First-principles data

We ran HSE06+SOC on n-type carriers in Ga$_{13}$Nb$_5$ (space group Cmmm) and found that its S at carrier concentration 1e+18 cm⁻³ and T = 900 K is 27 uV/K, its S at carrier concentration 1e+19 cm⁻³ and T = 900 K is 27 uV/K, its S at carrier concentration 1e+20 cm⁻³ and T = 900 K is 27 uV/K and its S at carrier concentration 1e+21 cm⁻³ and T = 900 K is 28 uV/K.